DFT results

## B3N2P (Imm2), -1% biaxial strain in the (100) plane
r2SCAN results
first-shell B bond distance (max.): 1.664 Å
relative change in the (100) interplanar spacing: 0.283 %